At the r²SCAN+rVV10 level, ZnTe (111)B (F4̄3m) grown on Sb₂Te₃ (0001) (R3̄m) shows a work per unit area to separate the interface into two free surfaces of 0.374 J m⁻², a d_min (film–substrate) of 2.70 Å and an interfacial dipole shift of 1.36 eV. At the r²SCAN+rVV10 level, BaAgSb (0001) (P6₃/mmc) grown on K₃P (0001) (P6₃/mmc) shows a work per unit area to separate the interface into two free surfaces of 0.857 J m⁻², a d_min (film–substrate) of 3.11 Å and an interfacial dipole shift of -0.457 eV. According to r²SCAN+rVV10, BaCu₄S₃ (011) (Cmcm) grown on La₂O₂Te (103) (I4/mmm) has a work per unit area to separate the interface into two free surfaces of 1.08 J m⁻², a d_min (film–substrate) of 2.54 Å and an interfacial dipole shift of 0.854 eV. According to r²SCAN+rVV10, the MnSiTe₃ bilayer (remark: this method failed a lab check: work of separation) has an energy per unit area required to separate the layers of 0.305 J m⁻². At the r²SCAN+rVV10 level, RbAlF₄ (100) (P4/mbm) grown on 4H SiC (101̄0), lattice match 2 shows a work per unit area to separate the interface into two free surfaces of 1.16 J m⁻², a d_min (film–substrate) of 1.67 Å and an interfacial dipole shift of -2.48 eV. At the r²SCAN+rVV10 level, Bi₂Te₃ (0001) (R3̄m) grown on NaYS₂ (0001) (R3̄m) shows a work per unit area to separate the interface into two free surfaces of 0.290 J m⁻², a d_min (film–substrate) of 3.29 Å and an interfacial dipole shift of 1.43 eV. According to r²SCAN+rVV10, TiC (100) (Fm3̄m) grown on MgWO₄ (010) (P2/c) (remark: this method failed a lab check: work of separation) has a work per unit area to separate the interface into two free surfaces of 0.529 J m⁻². According to r²SCAN+rVV10, Pd (100) (Fm3̄m) grown on LaZn (100) (Pm3̄m) has a work per unit area to separate the interface into two free surfaces of 4.23 J m⁻², a d_min (film–substrate) of 2.40 Å and a ΔΦ (Pd relative to LaZn) of 1.04 eV. At the r²SCAN+rVV10 level, SrHBr (001) (P4/nmm) grown on ZnSnSb₂ (100) (I4̄2d) shows a work per unit area to separate the interface into two free surfaces of 0.112 J m⁻², a d_min (film–substrate) of 3.53 Å and an interfacial dipole shift of 0.0271 eV. At the r²SCAN+rVV10 level, TiN (100) (Fm3̄m) grown on RuO₂ (100) (P4₂/mnm) shows a work per unit area to separate the interface into two free surfaces of 2.98 J m⁻², a d_min (film–substrate) of 1.82 Å and a ΔΦ (TiN relative to RuO₂) of -2.86 eV. According to r²SCAN+rVV10, MgSiN₂ (010) (Pna2₁) grown on Si₂N₂O (110) (Cmc2₁) has a work per unit area to separate the interface into two free surfaces of 4.22 J m⁻², a d_min (film–substrate) of 1.68 Å and an interfacial dipole shift of -0.159 eV. At the r²SCAN+rVV10 level, Pd₃Sn (100) (Pm3̄m) grown on TiC (100) (Fm3̄m) shows a work per unit area to separate the interface into two free surfaces of 2.81 J m⁻², a d_min (film–substrate) of 2.18 Å and a ΔΦ (Pd₃Sn relative to TiC) of 0.367 eV. At the r²SCAN+rVV10 level, ScPd₃ (100) (Pm3̄m) grown on CuSe₂ (101) (Pnnm) shows a work per unit area to separate the interface into two free surfaces of 2.50 J m⁻², a d_min (film–substrate) of 2.42 Å and a ΔΦ (ScPd₃ relative to CuSe₂) of -1.06 eV. At the r²SCAN+rVV10 level, Sn (100)/MoN (0001) shows a reversible work per unit area to separate the interface into two free surfaces of 1.53 J m⁻², an effective work of adhesion min(W_sep, 2γ_metal) of 1.19 J m⁻², a wetting angle θ of 0 degrees and an equilibrium interfacial distance d0 of 1.66 Å. According to r²SCAN+rVV10, Lu (0001) (P6₃/mmc) grown on NiTe₂ (0001) (P3̄m1) has a work per unit area to separate the interface into two free surfaces of 2.40 J m⁻², a d_min (film–substrate) of 2.86 Å and a ΔΦ (Lu relative to NiTe₂) of -0.866 eV. According to r²SCAN+rVV10, Sb (0001)/TaN-terminated ε-TaN-structured TaN (112̄1) has a reversible work per unit area to separate the interface into two free surfaces of 1.38 J m⁻², an effective work of adhesion min(W_sep, 2γ_metal) of 0.601 J m⁻², a wetting angle θ of 0 degrees and an equilibrium interfacial distance d0 of 2.39 Å.